Computed values

| Formula | Symmetry | System | Theory | Result |
|---|---|---|---|---|
| rhombohedral Al3Ga2N5 | R3m | applied [11-20]–[1-100] shear of +1.5% | SevenNet-l3i5 (machine-learned potential) | E(ε) − E(0) 0.948 meV/atom; shear component of the stress tensor 1.833 GPa |
| orthorhombic CdPb3Te4 | Imma | -1.6% biaxial strain parallel to (100) | r2SCAN meta-GGA | E(ε) − E(0) 7.031 meV/atom; average in-plane stress (σxx + σyy)/2 (tensile > 0) -2.128 GPa |
| β-divanadium nitride | P-31m | under uniaxial strain of +1% in the [11-20] direction, other dimensions fixed | GFN1-xTB (tight binding) | E(ε) − E(0) 1.154 meV/atom; longitudinal stress in uniaxial tension (+) or compression (−) 2.226 GPa |
| monoclinic Ru2Cl3Br3 | Pm | -0.5% biaxial strain parallel to (001) | PBE+D3(BJ) | E(ε) − E(0) 0.122 meV/atom; average in-plane stress (σxx + σyy)/2 (tensile > 0) -0.306 GPa |
| tetragonal SnGe | I-4m2 | +1% (110) biaxial strain, out-of-plane dimension fixed | GFN1-xTB (tight binding) | E(ε) − E(0) 3.061 meV/atom; average in-plane stress (σxx + σyy)/2 (tensile > 0) 2.247 GPa |
| tetragonal NbTaK2O6 | P4/mmm | uniaxial strain ε = +4.5% along [100] | DFT (PBEsol) | E(ε) − E(0) 28.44 meV/atom; longitudinal stress in uniaxial tension (+) or compression (−) 15.02 GPa |
| tetragonal ZnHgBa2O4 | P4/mmm | +2% (001) biaxial strain, out-of-plane dimension fixed | PBE+D3 | E(ε) − E(0) 7.957 meV/atom; average in-plane stress (σxx + σyy)/2 (tensile > 0) 3.198 GPa |
| monoclinic SnGe2O6 | C2 | +2.4% biaxial strain parallel to (001) | PET-OMat-S (machine-learned potential) | E(ε) − E(0) 2.821 meV/atom; average in-plane stress (σxx + σyy)/2 (tensile > 0) 1.147 GPa |
| t-selenium | - | -0.5% biaxial strain parallel to (0001) | PBE+D3 | E(ε) − E(0) 0.089 meV/atom; average in-plane stress (σxx + σyy)/2 (tensile > 0) -0.107 GPa |
| trigonal SnSi5C6 | P3m1 | uniaxial strain ε = +0.8% along [0001] | MACE-MPA-0+D3(BJ) (machine-learned potential) | E(ε) − E(0) 0.982 meV/atom; longitudinal stress in uniaxial tension (+) or compression (−) 3.478 GPa |
| rhombohedral Cu3TeS3Cl | R3m | applied [1-100]–[11-20] shear of +1.5% | DFT (PBEsol) | E(ε) − E(0) 0.364 meV/atom; shear component of the stress tensor 0.398 GPa |
| monoclinic Cd4Se3Te | Cm | applied [010]–[100] shear of +2.25% | PET-OMAD-S (machine-learned potential) | E(ε) − E(0) 0.475 meV/atom; shear component of the stress tensor 0.226 GPa |
| cubic Pa3Sb4 | I-43d | uniaxial strain ε = +0.5% along [110] | MACE-MPA-0 (machine-learned potential) | E(ε) − E(0) 0.207 meV/atom; longitudinal stress in uniaxial tension (+) or compression (−) 0.493 GPa |
| monoclinic ZrHf2GeSi2N8 | C2 | uniaxial strain ε = +2% along [010] | PET-OMAD-S (machine-learned potential) | E(ε) − E(0) 2.342 meV/atom; longitudinal stress in uniaxial tension (+) or compression (−) 3.234 GPa |
| rhombohedral MoSTe | R3m | -2.4% (0001) biaxial strain, out-of-plane dimension fixed | rev-vdW-DF2 | E(ε) − E(0) 17.69 meV/atom; average in-plane stress (σxx + σyy)/2 (tensile > 0) -5.675 GPa |
| Ta2O5 | Pmm2 | +1% biaxial strain in the (001) plane | DFT (PBEsol) | E(ε) − E(0) 2.745 meV/atom; average in-plane stress (σxx + σyy)/2 (tensile > 0) 3.902 GPa |